Calculated properties

SiC: 4H-SiC with 2 Al, 1 C and 1 N added, and 2 Si removed, in charge state −2, structure 881bb1 by PBEsol -> total energy change from the initial state -1.40 eV
SiO2: α-quartz with 2 O removed, structure 369bde by r²SCAN -> total energy change from the initial state -0.10 eV
Si: silicon with 3 B and 1 Ga added, and 3 Si removed, structure 0ba575 by PBEsol -> total energy change from the initial state -0.42 eV
Cu: the Cu(111) surface with 2 C and 3 O added, structure dbd640 by PBEsol -> total energy change from the initial state 0.10 eV
AlN: AlN with 1 C and 2 O added, and 2 N removed, in charge state −2, structure 9422a0 by PBEsol -> total energy change from the initial state -1.94 eV
Ge: germanium with 1 O, 2 P and 1 H added, and 2 Ge removed, in charge state +1, structure 9363b9 by PBEsol -> total energy change from the initial state 0.24 eV
Ru: the Ru(0001) surface with 2 C and 2 O added, structure ad321a by PBEsol -> total energy change from the initial state -0.77 eV
Al2O3: α-Al2O3 with 1 Hf, 2 O and 1 H added, and 1 Al removed, in charge state +2, structure e82878 by PBEsol -> total energy change from the initial state -0.57 eV